Simulation summary

We ran LDA on the (100) surface of MgZnF4 in Cmmm (12.9 Å film) and found that its E<sub>vac</sub> − E<sub>CBM</sub> is 4.77 eV.
When Hf5CP4 in I4/m is calculated with LDA, the density of electronic states g(E) within roughly 0.4 eV on either side of the Fermi level is 0.353 states/eV per atom.
We ran LDA on C<sub>3</sub>GeSiSn<sub>3</sub> in P3m1, no. 156 (remark: doubtful: it includes the strain energy of another functional's geometry) and found that its formation energy is 0.45 eV per atom.
We ran LDA on the (11-20) surface plane of BaCO<sub>3</sub> in R3m, no. 160 (10.8 Å film) and found that its E<sub>vac</sub> − E<sub>CBM</sub> is 1.56 eV.